Calculated properties

Q: What does r2SCAN molecular dynamics give for the recoil ejection of Cl from the surface of Si0.5Ge0.5(100)-(2×1), with one H on each dimer atom, then modified (H replaced by Cl: 1.6 per nm²) (kick along the outward normal to the Cl atom, which has 1 Cl-Si bond to the surface and is outermost, 1.22 nm² cell at 0 K) (remark: not checked against measurements)?
A: The threshold recoil energy is 4.89 eV and the ratio of the threshold recoil energy to the frozen-atom removal energy is 1.17.